| Crystal | System | Functional | Remark | Result |
|---|---|---|---|---|
| a-InGaZnO (In:Ga:Zn = 3:2:1) | In atom (bonded to 4 O; to 5 O without the defect; 2.21 Å from the defect) at an O vacancy (charge +2; the missing O was bonded to 1 In, 1 Ga and 1 Zn; nearest metals Ga at 2.1 Å, Zn at 2.1 Å, In at 2.2 Å, Ga at 3.1 Å and Ga at 3.3 Å) | LAK on r²SCAN geometries | such values missed their lab check, which had only other elements; a learned potential made the glass; the sign means little, as η is near 1 | ¹¹⁵In quadrupole coupling C_Q (eQV_zz/h) -179 MHz |
| amorphous In-Zn oxide (In:Zn = 2:1) | In atom (bonded to 6 O; 3.60 Å from the defect) at interstitial H (charge -1; as a hydroxyl; nearest metals Zn at 2.3 Å, Zn at 2.4 Å, Zn at 2.7 Å, In at 2.7 Å and In at 3.0 Å) | r2SCAN | such values missed their lab check, which had only other elements; a learned potential made the glass; it may ionize in a larger cell; metals trap two of the electrons, and in HSE06 such forms are almost never as stable as charge +1 | ¹¹⁵In quadrupole coupling C_Q (eQV_zz/h) 214 MHz; asymmetry ηQ of the quadrupole coupling tensor 0.68 |
| amorphous In-Zn-O with In:Zn = 5:1 | In atom (bonded to 5 O; to 6 O without the defect; 2.39 Å from the defect) at an O vacancy with one H 3.4 Å away (charge -1; as H on metal; the missing O was bonded to 3 In and 1 Zn; the metals nearest to the vacant site are In at 1.7 Å, In at 2.0 Å, In at 2.4 Å, In at 2.5 Å and Zn at 3.7 Å) | r2SCAN | such values missed their lab check, which had only other elements; a learned potential made the glass; the structure isn't a minimum in HSE06; it may ionize in a larger cell; metals trap two of the electrons, and in HSE06 such forms are almost never as stable as charge +1 | ¹¹⁵In quadrupole coupling C_Q (eQV_zz/h) 314 MHz; asymmetry ηQ of the quadrupole coupling tensor 0.73 |
| amorphous In-Ga oxide (In:Ga = 1:2) | In atom (bonded to 5 O; to 6 O without the defect; 2.34 Å from the defect) at an O vacancy (charge 0; the missing O was bonded to 2 In and 1 Ga; nearest metals Ga at 1.5 Å, In at 1.8 Å, In at 2.3 Å, Ga at 3.4 Å and Ga at 3.4 Å) | LAK on r²SCAN geometries | such values missed their lab check, which had only other elements; a learned potential made the glass | ¹¹⁵In quadrupole coupling C_Q (eQV_zz/h) 344 MHz |
| amorphous In-Zn oxide (In:Zn = 1:2) | In atom (bonded to 4 O; to 5 O without the defect; 2.75 Å from the defect) at an O vacancy holding two H (charge 0; as two H on metals; the missing O was bonded to 2 In and 2 Zn; nearest metals Zn at 1.9 Å, In at 2.4 Å, Zn at 2.6 Å, In at 2.8 Å and Zn at 3.0 Å) | LAK on r²SCAN geometries | such values missed their lab check, which had only other elements; a learned potential made the glass | ¹¹⁵In quadrupole coupling C_Q (eQV_zz/h) -109 MHz |
| a-InGaZnO (In:Ga:Zn = 2:3:1) | In atom (bonded to 6 O; 3.45 Å from the defect) at an O vacancy with one H 2.6 Å away (charge -1; as H on metal; the missing O was bonded to 3 In; the metals nearest to the vacant site are In at 1.5 Å, In at 2.0 Å, In at 2.3 Å, Ga at 3.1 Å and Zn at 3.2 Å) | LAK on r²SCAN geometries | such values missed their lab check, which had only other elements; a learned potential made the glass; metals trap two of the electrons, and in HSE06 such forms are almost never as stable as charge +1 | ¹¹⁵In quadrupole coupling C_Q (eQV_zz/h) 251 MHz |
| amorphous In-Ga-Zn oxide (In:Ga:Zn = 2:1:3) | In atom (bonded to 6 O at 2.13 to 2.25 Å), defect-free, quenched sample 3 | r2SCAN | such values missed their lab check, which had only other elements; a learned potential made the glass | ¹¹⁵In quadrupole coupling C_Q (eQV_zz/h) 153 MHz; asymmetry ηQ of the quadrupole coupling tensor 0.82 |
| amorphous In-Ga-O with In:Ga = 3:1 | In atom (bonded to 6 O; 3.94 Å from the defect) at interstitial H (charge -1; as a hydroxyl; nearest metals In at 2.3 Å, In at 2.4 Å, In at 2.7 Å, In at 2.9 Å and In at 2.9 Å) | r2SCAN | such values missed their lab check, which had only other elements; a learned potential made the glass; metals trap two of the electrons, and in HSE06 such forms are almost never as stable as charge +1 | ¹¹⁵In quadrupole coupling C_Q (eQV_zz/h) -294 MHz; asymmetry ηQ of the quadrupole coupling tensor 0.35 |
| a-InGaZnO (In:Ga:Zn = 5:1:3) | In atom (bonded to 5 O; to 4 O without the defect; 3.59 Å from the defect) at an O vacancy with one H 3.0 Å away (charge -1; as H on metal; the missing O was bonded to 1 Ga and 2 Zn; the metals nearest to the vacant site are Ga at 1.6 Å, Zn at 1.7 Å, Zn at 2.0 Å, Zn at 3.0 Å and Zn at 3.2 Å) | LAK on r²SCAN geometries | such values missed their lab check, which had only other elements; a learned potential made the glass; it may ionize in a larger cell; metals trap two of the electrons, and in HSE06 such forms are almost never as stable as charge +1; the sign means little, as η is near 1 | ¹¹⁵In quadrupole coupling C_Q (eQV_zz/h) 268 MHz |
| amorphous In2O3 | In atom (bonded to 6 O; 2.89 Å from the defect) at interstitial H (charge -1; as a hydroxyl; nearest metals In at 2.6 Å, In at 2.7 Å, In at 2.7 Å, In at 2.9 Å and In at 2.9 Å) | LAK on r²SCAN geometries | such values missed their lab check, which had only other elements; a learned potential made the glass; metals trap two of the electrons, and in HSE06 such forms are almost never as stable as charge +1; includes a lasting rearrangement of the glass | ¹¹⁵In quadrupole coupling C_Q (eQV_zz/h) -248 MHz |
| amorphous In-Ga-O with In:Ga = 1:5 | In atom (bonded to 6 O; 3.90 Å from the defect) at an O vacancy (charge 0; the missing O was bonded to 3 Ga; nearest metals Ga at 1.9 Å, Ga at 2.2 Å, Ga at 2.4 Å, Ga at 2.6 Å and Ga at 3.9 Å) | r2SCAN | such values missed their lab check, which had only other elements; a learned potential made the glass; the sign means little, as η is near 1 | ¹¹⁵In quadrupole coupling C_Q (eQV_zz/h) 150 MHz; asymmetry ηQ of the quadrupole coupling tensor 0.95 |
| amorphous In-Zn-O with In:Zn = 1:5 | In atom (bonded to 5 O; 2.79 Å from the defect) at interstitial H (charge -1; as H on metal; nearest metals In at 1.8 Å, Zn at 2.7 Å, In at 2.8 Å, Zn at 2.9 Å and Zn at 2.9 Å) | LAK on r²SCAN geometries | such values missed their lab check, which had only other elements; a learned potential made the glass; usually not the lowest form at this charge; includes a lasting rearrangement of the glass | ¹¹⁵In quadrupole coupling C_Q (eQV_zz/h) -157 MHz |
| amorphous In-Zn-O with In:Zn = 1:1 | In atom (with a share of the trapped electrons; neighbours O at 2.15, 2.28, 2.28 and 2.30 Å; nearest metal In at 2.96 Å; 5.11 Å from the defect) at interstitial H (charge -1; as a hydroxyl; nearest metals Zn at 2.6 Å, Zn at 2.6 Å, In at 2.7 Å, In at 2.7 Å and Zn at 3.0 Å) | LAK on r²SCAN geometries | such values missed their lab check, which had only other elements; a learned potential made the glass; it may ionize in a larger cell; metals trap two of the electrons, and in HSE06 such forms are almost never as stable as charge +1; includes a lasting rearrangement of the glass; the sign means little, as η is near 1 | ¹¹⁵In quadrupole coupling C_Q (eQV_zz/h) -195 MHz; asymmetry ηQ of the quadrupole coupling tensor 0.98 |
| amorphous In-Ga-O with In:Ga = 1:1 | In atom (with a share of the trapped electrons; neighbours O at 2.12, 2.14, 2.16, 2.18 and 2.20 Å; nearest metal Ga at 3.04 Å; 2.37 Å from the defect) at an O vacancy (charge 0; the missing O was bonded to 3 In and 1 Ga; nearest metals In at 1.7 Å, In at 2.0 Å, In at 2.4 Å, Ga at 2.4 Å and Ga at 3.4 Å) | HSE06 on r²SCAN geometries | such values missed their lab check, which had only other elements; a learned potential made the glass | ¹¹⁵In quadrupole coupling C_Q (eQV_zz/h) 278 MHz; asymmetry ηQ of the quadrupole coupling tensor 0.20 |
| amorphous In-Zn-O with In:Zn = 1:3 | In atom (bonded to 5 O; 3.51 Å from the defect) at an O vacancy (charge 0; the missing O was bonded to 4 Zn; nearest metals Zn at 1.2 Å, Zn at 1.5 Å, Zn at 2.6 Å, Zn at 3.0 Å and Zn at 3.0 Å) | HSE06 on r²SCAN geometries | such values missed their lab check, which had only other elements; a learned potential made the glass; it may ionize in a larger cell; includes a lasting rearrangement of the glass | ¹¹⁵In quadrupole coupling C_Q (eQV_zz/h) -106 MHz |
| a-InGaZnO (In:Ga:Zn = 4:1:1) | In atom (bonded to 4 O; to 5 O without the defect; 2.64 Å from the defect) at an O vacancy (charge +2; the missing O was bonded to 4 In; nearest metals In at 2.2 Å, In at 2.5 Å, In at 2.5 Å, In at 2.6 Å and In at 3.1 Å) | LAK on r²SCAN geometries | such values missed their lab check, which had only other elements; a learned potential made the glass | ¹¹⁵In quadrupole coupling C_Q (eQV_zz/h) -274 MHz |
| a-InGaZnO (In:Ga:Zn = 5:1:6) | In atom (bonded to 5 O at 2.06 to 2.28 Å), defect-free, quenched sample 5 | r2SCAN | such values missed their lab check, which had only other elements; a learned potential made the glass | ¹¹⁵In quadrupole coupling C_Q (eQV_zz/h) 184 MHz; asymmetry ηQ of the quadrupole coupling tensor 0.59 |
| a-InGaZnO (In:Ga:Zn = 1:4:1) | In atom (bonded to 5 O; 3.97 Å from the defect) at an O vacancy (charge +2; the missing O was bonded to 1 In and 2 Ga; nearest metals In at 1.8 Å, Ga at 2.2 Å, Ga at 2.5 Å, In at 3.2 Å and Ga at 3.5 Å) | r2SCAN | such values missed their lab check, which had only other elements; a learned potential made the glass; includes a lasting rearrangement of the glass | ¹¹⁵In quadrupole coupling C_Q (eQV_zz/h) 134 MHz; asymmetry ηQ of the quadrupole coupling tensor 0.56 |
| a-InGaZnO (In:Ga:Zn = 10:1:1) | In atom (neighbours O at 2.05, 2.09, 2.11, 2.16 and 2.24 Å; nearest metal In at 3.13 Å; 3.68 Å from the defect) at an O vacancy (charge +2; the missing O was bonded to 3 In and 1 Ga; nearest metals Ga at 2.0 Å, In at 2.3 Å, In at 2.4 Å, In at 2.9 Å and In at 3.5 Å) | r2SCAN | such values missed their lab check, which had only other elements; a learned potential made the glass; includes a lasting rearrangement of the glass | ¹¹⁵In quadrupole coupling C_Q (eQV_zz/h) 272 MHz; asymmetry ηQ of the quadrupole coupling tensor 0.64 |
| a-InGaZnO (In:Ga:Zn = 3:1:1) | In atom (bonded to 5 O; 3.82 Å from the defect) at an O vacancy (charge +2; the missing O was bonded to 2 In and 2 Zn; nearest metals Zn at 2.1 Å, In at 2.2 Å, In at 2.4 Å, Zn at 3.1 Å and In at 3.8 Å) | LAK on r²SCAN geometries | such values missed their lab check, which had only other elements; a learned potential made the glass | ¹¹⁵In quadrupole coupling C_Q (eQV_zz/h) 252 MHz |
| a-InGaZnO (In:Ga:Zn = 3:1:2) | In atom (bonded to 5 O; 3.50 Å from the defect) at an O vacancy (charge +2; the missing O was bonded to 2 In, 1 Ga and 1 Zn; nearest metals In at 2.0 Å, Ga at 2.1 Å, In at 2.6 Å, Zn at 2.8 Å and Zn at 3.2 Å) | HSE06 on r²SCAN geometries | such values missed their lab check, which had only other elements; a learned potential made the glass; includes a lasting rearrangement of the glass; the sign means little, as η is near 1 | ¹¹⁵In quadrupole coupling C_Q (eQV_zz/h) -143 MHz |
| a-InGaZnO (In:Ga:Zn = 1:3:2) | In atom (bonded to 6 O; 3.98 Å from the defect) at an O vacancy with one H 3.6 Å away (charge -1; as H on metal; the missing O was bonded to 1 Ga and 3 Zn; the metals nearest to the vacant site are Zn at 1.2 Å, Ga at 1.6 Å, Zn at 2.4 Å, Ga at 3.0 Å and Ga at 3.5 Å) | HSE06 on r²SCAN geometries | such values missed their lab check, which had only other elements; a learned potential made the glass; metals trap two of the electrons, and in HSE06 such forms are almost never as stable as charge +1 | ¹¹⁵In quadrupole coupling C_Q (eQV_zz/h) -363 MHz |
| a-InGaZnO (In:Ga:Zn = 2:1:1) | In atom (neighbours O at 2.13, 2.19, 2.20, 2.23 and 2.25 Å; H at 1.79 Å; nearest metal In at 2.93 Å; 1.79 Å from the defect) at an O vacancy holding two H (charge 0; as two H on metals; the missing O was bonded to 1 In, 2 Ga and 1 Zn; nearest metals Ga at 1.7 Å, Zn at 1.8 Å, In at 2.2 Å, Ga at 3.1 Å and In at 3.7 Å) | LAK on r²SCAN geometries | such values missed their lab check, which had only other elements; a learned potential made the glass | ¹¹⁵In quadrupole coupling C_Q (eQV_zz/h) 211 MHz; asymmetry ηQ of the quadrupole coupling tensor 0.57 |
| amorphous In-Ga-O with In:Ga = 2:1 | In atom (bonded to 6 O at 2.13 to 2.34 Å), defect-free, quenched sample 5 | r2SCAN | such values missed their lab check, which had only other elements; a learned potential made the glass | ¹¹⁵In quadrupole coupling C_Q (eQV_zz/h) 143 MHz; asymmetry ηQ of the quadrupole coupling tensor 0.33 |
| a-InGaZnO4 (cooling rate 3 K/ps) | In atom (bonded to 5 O; 2.90 Å from the defect) at an O vacancy (charge +2; the missing O was bonded to 1 Ga and 2 Zn; nearest metals Zn at 2.1 Å, Ga at 2.1 Å, Zn at 2.9 Å, In at 2.9 Å and Ga at 3.1 Å) | LAK on r²SCAN geometries | such values missed their lab check, which had only other elements; a learned potential made the glass; includes a lasting rearrangement of the glass | ¹¹⁵In quadrupole coupling C_Q (eQV_zz/h) 168 MHz |